Calculated properties

HSE06 on r2SCAN geometries predicts that a Ga atom (bonded to 5 O; 3.43 Å from the defect) at interstitial H (charge -1; as H on metal; nearest metals Ga at 1.7 Å, In at 2.3 Å, Ga at 2.5 Å, Ga at 2.6 Å and Zn at 3.1 Å) in a-InGaZnO4 cooled at a rate of 270 × 10¹² K/s (remark: such values missed their lab check; a learned potential made the glass; usually not the lowest form at this charge) has a ⁷¹Ga quadrupolar coupling constant C_Q of 23.4 MHz.